When the reaction NH2* + BuSH → SBu* + NH3 (BuSH = butanethiol) on dimerized Si(100)-(2×1) slab bearing one NH₂ per dimer along one side of the row and one H per dimer along the other (1.18 nm² cell, gas at 10 Pa) is calculated with transition-state theory on HSE06-D3(BJ)//r2SCAN+rVV10 (remark: r2SCAN+rVV10 missed its lab check on sticking probabilities), the log10 of the net rate per site in s⁻¹, ignoring competing reactions (150 °C) is -2.1, the log10 of the net rate per site in s⁻¹, ignoring competing reactions (250 °C) is -2.2, the log10 of the net rate per site in s⁻¹, ignoring competing reactions (350 °C) is -2.2 and the log10 of the net rate per site in s⁻¹, ignoring competing reactions (450 °C) is -2.2.

We ran r2SCAN + T-matrix and Boltzmann transport on carbon replacing aluminum in zinc-blende AlP (space group F4̄3m, no. 216) (charge +1, no free-carrier scattering, 1e20 defects/cm³) (remark: this method missed its lab check on dopants that give free carriers; the defect's scattering is probably a little low) and found that its mean phonon-defect scattering rate (1 THz) is 0.053 ns⁻¹, its mean phonon-defect scattering rate (1.5 THz) is 0.34 ns⁻¹, its mean phonon-defect scattering rate (2 THz) is 1.4 ns⁻¹, its mean phonon-defect scattering rate (3 THz) is 15 ns⁻¹, its mean phonon-defect scattering rate (4 THz) is 68 ns⁻¹ and its mean phonon-defect scattering rate (6 THz) is 130 ns⁻¹.

When a Ga atom (bonded to 5 O; 3.36 Å from the defect) at interstitial H (charge -1; as H on metal; nearest metals In at 1.8 Å, Ga at 2.7 Å, Ga at 2.7 Å, Zn at 2.8 Å and Zn at 2.9 Å) in a-InGaZnO (In:Ga:Zn = 1:3:2) is calculated with HSE06 on r2SCAN geometries (remark: such values missed their lab check; a learned potential made the glass; usually not the lowest form at this charge), the quadrupole coupling C_Q of ⁷¹Ga is 7.5 MHz.

When Gd-doped wurtzite Ga₀.₇₅Sc₀.₂₅N with Gd on 4.17% of cation sites (stress-free, one quasi-random Ga34Sc12Gd2N48 cell, uniform polarization reversal through the layered hexagonal structure) is calculated with r2SCAN+rVV10 (remark: not checked against measurements), the switching barrier is 249.8 meV per formula unit and the energy of the reversed state relative to the start, with the dopants left in place is 5.0 meV per formula unit.

When the dipolar dissociation (DD) channel e⁻ + MoCl₃Br → Br⁻ + [MoCl₃]⁺ + e⁻ (gas phase) is calculated with CCSD(T)//ωB97X-D3(BJ) (remark: not checked against measurements; some of this molecule's thresholds have a large triples correction), the thermochemical threshold energy at 0 K is 8.46 eV.

We ran RPBE ΔSCF on r2SCAN+rVV10 geometries on an F atom (bonded to C; one of 4 alike) of intact adsorbed C2F4 on bare Cu(111) (coverage 1.14 per nm²) (remark: its lab check passed, but had no case like this) and found that its core-level F 1s binding energy (from the Fermi level, calibrated to one measured line) is 685.60 eV.

We ran LC-ωPBE-D3(BJ)/SMD//B3LYP-D4 on the aqueous oxidation of the Ge-Si bond of GeH2(SiH3)-SiH3 (a cluster model of SiGe) by HO2⁻ (2 further explicit waters, etchant at 1 mol/L, multistep oxidation) (remark: this method missed its lab check; the vibrations don't confirm a saddle) and found that its Gibbs energy of the first transition state relative to the separated reactants (Si-O forms, 25 °C) is 37.8 kJ/mol.

We ran scalar-relativistic r2SCAN on a pair of neutral Be and Br atoms in vacuum (lowest electronic state found, the interaction energy over the bare nuclei's repulsion) (remark: not checked against measurements) and found that its screening function (1.4 Å apart) is 0.00131, its screening function (1.5 Å apart) is -0.000471 and its screening function (1.6 Å apart) is -0.00175.

We ran PBEsol+SOC + Landauer transport on the Σ3(774)/(558)[11̄0] asymmetric tilt GB in bcc W (remark: the same calculation in r2SCAN missed its lab check) and found that its specific resistance is 1.51 fΩ m², its mean electron reflection probability (incident from the (774) grain) is 54.1 %, its mean electron reflection probability (incident from the (558) grain) is 54.3 % and its Landauer conductance per area is 0.3593 ×10¹⁵ S/m².

We ran ωB97X-D3(BJ) on the TaCl₅···H₂O₂ precursor complex on the gas-phase protolysis pathway to Ta(OOH)Cl₄ + HCl (singlet) and found that its entropy at 298 K and 1 bar relative to the separated reactants is -151.9 J/(mol K) and its total Hirshfeld charge on the first reactant's atoms is -0.16 e.

We ran GGA-PBEsol on the Σ7 (321)[-111] symmetric tilt grain boundary in bcc Mo (remark: not checked against measurements) and found that its work of separation is 4.79 J/m².

When gaseous RhH(chd) (name: (1,3-cyclohexadiene)hydridorhodium) is calculated with ωB97M-V without VV10//ωB97X-D3(BJ) (remark: not checked against measurements), the mean static electronic polarizability is 15.2 Å³.

When the gas-phase dissociative ionization e⁻ + MoCp(OMe)2 → Mo(OMe)2 + Cp⁺ + 2 e⁻ is calculated with PBE0-D3(BJ)//ωB97X-D3(BJ) (remark: not checked against measurements; a ground state's spin is unsure), the thermochemical threshold energy at 0 K is 12.03 eV.

We ran r2SCAN+rVV10 on a C atom (in C2H6Al; bonded to 3 H and Al; one of 2 alike) of the adsorbed product of the step O-H* + AlMe3 → O-AlMe2* + CH4 on amorphous InGaZnO₄ with a surface OH density of 6.9 nm⁻² (coverage 0.86 per nm²) (remark: one small patch, and a learned potential made the glass; the surface is metastable, as it has a lower form; the product may have lower forms) and found that its shortest bond length C-H is 1.09 Å, its longest bond length C-H is 1.10 Å, its bond length C-Al is 1.96 Å and its height above the adsorbate-free surface's top heavy atom is 1.8 Å.

We ran HSE06 hybrid DFT on S on O's site in monoclinic HfO2 (space group P21/c) (in its lowest form at each charge) (remark: not checked against measurements) and found that its relaxation volume (charge 0) is 4.2 Å³, its slope of the formation energy with tensile biaxial strain in the (001) plane (charge 0) is -282 meV/% and its slope of the formation energy with tensile strain under uniaxial stress along [100] (charge 0) is -12 meV/%.

We ran PBE0-D3(BJ)//ωB97X-D3(BJ) on gaseous CoCp(CO)2 (name: dicarbonyl(cyclopentadienyl)cobalt) (remark: not checked against measurements; the double hybrid and the other functionals disagree) and found that its adiabatic electron affinity is 0.63 eV and its anion vertical detachment energy is 1.21 eV.

When the reaction Hf(MeCp)2Me(OMe) → Hf(MeCp)2(OMe)* + Me* (Hf(MeCp)2Me(OMe) = methoxo(methyl)bis(methylcyclopentadienyl)hafnium) at a full inhibitor layer of ethanol (bound by EtOH → C2H5O* + ½ H2; 5.7 per nm²) on clean ruthenium (0001) surface (1.57 nm² cell, gas at 10 Pa) is calculated with transition-state theory on r2SCAN+rVV10 (remark: not checked against measurements; a product has no bond to the surface, and might desorb; an unconfirmed saddle; the inhibitors move aside, over an unknown barrier; the product can fall back, so it assumes a further step that takes 1 s; with estimated vibrations), the log10 of the net rate per site in s⁻¹, ignoring competing reactions (150 °C) is -26.1, the log10 of the net rate per site in s⁻¹, ignoring competing reactions (250 °C) is -22.0 and the log10 of the net rate per site in s⁻¹, ignoring competing reactions (350 °C) is -20.2.

We ran transition-state theory on r2SCAN+rVV10 on the reaction I* + H* → HI(g) (recombinative desorption) at two bonded surface atoms (Ge-I and Ge-H) on Si(110) surface with its remaining dangling bonds terminated by H (1.25 nm² cell) (remark: this method missed its lab check on barriers; the products lie above the transition state) and found that its log10 of the rate constant of crossing the barrier in s⁻¹ (400 °C) is -1.5, its log10 of the rate constant of crossing the barrier in s⁻¹ (600 °C) is 1.9, its log10 of the rate constant of crossing the barrier in s⁻¹ (800 °C) is 4.1 and its log10 of the rate constant of crossing the barrier in s⁻¹ (1000 °C) is 5.6.

We ran r2SCAN+rVV10 on an F atom (bonded to Hf; one of 3 alike) of intact adsorbed HfF4 on dried amorphous SiO2, with strained, exposed Si and 1.4 free OH per nm² (coverage 0.69 per nm²) (remark: one small patch, and a learned potential made the glass; the surface is metastable, as it has a lower form; partly dissociated, with a bond stretched by over 18%; at best metastable, as a reacted form is lower) and found that its bond length F-Hf is 1.90 Å and its height above the adsorbate-free surface's top heavy atom is -0.7 Å.

When adsorbed AlClI on Al/Rh-terminated RhAl(110) is calculated with r2SCAN+rVV10//rev-vdW-DF2 (remark: the same calculation in rev-vdW-DF2 missed its lab check; a pose with a barely broken bond is lower; some starts fell apart, so it may be short-lived), the formation energy (against Al(s), HCl(g), HI(g) and H2(g)) is -4.27 eV.

When the gas-phase ion-pair formation e⁻ + PtCl2(CO)2 → PtCl2(CO)⁻ + CO⁺ + e⁻ is calculated with B2GP-PLYP-D3(BJ)//ωB97X-D3(BJ) (remark: not checked against measurements), the thermochemical threshold energy at 0 K is 12.72 eV.

When one fluorine atom captured by a single vacancy in Ag (space group Fm3̄m, no. 225) (vacancies in equilibrium, under 1 bar of F2, if no compound forms) is calculated with r2SCAN meta-GGA (remark: not checked against measurements; it has a very soft mode at the vacancy, so its vibrations are rough; beyond the dilute limit, so only a formal value), the log10 of the solubility in F atoms per host atom (100 °C) is 21.7, the log10 of the solubility in F atoms per host atom (400 °C) is 11.4 and the log10 of the solubility in F atoms per host atom (800 °C) is 6.7.

We ran r2SCAN meta-GGA on fluorine trapped by the aluminum vacancy in ScAl₃ (space group Pm3̄m, no. 221) (F next to 1 Al and 2 Sc, including the vacancy's formation, F taken from F2 gas, removed Al referred to the pure element) (remark: not checked against measurements) and found that its solution energy (without zero-point energy) is -1.77 eV and its solution energy (with zero-point energy) is -1.76 eV.

When a shorted capacitor of wurtzite Al0.67Sc0.33N (0001) between Ir-ended IrAl(001) electrodes (8 cation planes thick, ordered alloy with zigzag chains of the rarer cation, CsCl-type IrAl strained to fit the film, abrupt single-domain model) is calculated with RPBE on r2SCAN+rVV10 geometries (remark: not checked against measurements; the electrode is strained by up to 5.7%), the out-of-plane electric field in the film (negative if it opposes the polarization) is -2.4 MV/cm.